{"formula": "ScAl7N8", "sg": "Cm", "case": "Sb on Al's site, an ordered alloy, on the 2a site with 4 N neighbours at a mean 1.91 Å", "xc": "DD-RSH-CAM", "Sb–N nearest-neighbour bond length for charge +2 [Å]": 1.95, "displacement of Sb from the lattice site in charge state +2 [Å]": 0.03, "Sb–N nearest-neighbour bond length for charge 0 [Å]": 2.05, "displacement of Sb from the lattice site in charge state 0 [Å]": 0.07, "Sb–N nearest-neighbour bond length for charge -1 [Å]": 2.17, "displacement of Sb from the lattice site in charge state -1 [Å]": 0.22}